Calculated properties

[r²SCAN+rVV10] clean (110) facet of W, reaction CH3S* → CH3* + S* at a full inhibitor layer of methanethiol (bound by MeSH → CH3S* + ½ H2; 8.1 per nm²), 1.48 nm² periodic slab model (remark: other bonds change too): Bader charge of the reacting W atom at the transition state = 0.31 e, Bader charge of the reacting C atom at the transition state = -0.23 e, Bader charge of the reacting S atom at the transition state = -0.67 e